DFT results

## [Ga(NO$_3$)(H$_2$O)$_5$]²⁺ in aqueous solution, octahedral, singlet, ligand bound by 1 O; ligand, in any protonation state: nitrate
B3LYP-D4/C-PCM with no outer waters results
bond length between Ga and the ligand O atom: 1.992 Å
shortest Ga–OH2 bond length: 1.983 Å
largest Ga–O$_w$ bond distance: 2.008 Å